DFT-r2SCAN gives nickel indium tantalum selenide (NiInTaSe₃) (P2₁/m, no. 11) an In quadrupolar coupling constant C_Q (absolute value) of 73.5 MHz, a highest In NQR frequency of 11.5 MHz, an electric field gradient (EFG) V_zz at tantalum nuclei of -10.2 ×10²¹ V/m², an EFG asymmetry (Ta) of 0.57, a Ta quadrupolar coupling constant C_Q (absolute value) of 785 MHz and a highest Ta NQR frequency of 162 MHz.